crystal; space group; theory; mean atomic volume [Å^3/atom]
MgYCu2; P63/mmc; DFT-r2SCAN; 18.5
NaBaSb; P4/nmm; DFT (LDA); 33.0
Ti₄RhPd; P4/mmm; rev-vdW-DF2; 15.6
InAl₂GaP₄; Pmm2; B1WC; 21.2